compound; case; functional; remark; result
unsupported (111) nanosheet of 5 cation layers taken from the cubic P-43m polymorph of ZrO2; at +3% biaxial strain, bare, held to its symmetry; r2SCAN+rVV10; "not checked against measurements; keeps its phase only while its symmetry is held"; "average bond length of 3-fold coordinated O at the positive polar surface 2.20 angstrom; average Bader charge of 3-fold coordinated O on the positive polar surface -1.34 e; average bond length of 4-fold coordinated O at the positive polar surface 2.25 angstrom; average Bader charge of 4-fold coordinated O on the positive polar surface -1.35 e"
a free-standing (111) film of 3 cation layers cut from polar orthorhombic (Pca21) Hf0.5Zr0.5O2; polar axis c, Hf and Zr in alternate planes, with 4 H2O taken up on each face per 45 Å² cell; r2SCAN+rVV10; not checked against measurements; "average bond length of 3-fold coordinated O at the positive polar surface 2.12 angstrom; average Bader charge of 3-fold coordinated O on the positive polar surface -1.32 e; average bond length of 4-fold coordinated O at the positive polar surface 2.20 angstrom; average Bader charge of 4-fold coordinated O on the positive polar surface -1.34 e; mean metal–OH distance for OH bonded to 1 metal atom at the positive polar face 2.13 angstrom; mean q_Bader of OH bound to 1 cation (P+ surface) -0.71 e"
free-standing HfO2 slab (parent phase: monoclinic P21/c, orientation: (011), cation layers: 8); with 2 × (O replaced by 2 F) on each face per 37 Å² cell; r2SCAN+rVV10; not checked against measurements; "mean cation–O bond length for 3-coordinate O at the surface 2.08 angstrom; Bader partial charge averaged over surface oxygen atoms bridging 3 cations -1.30 e"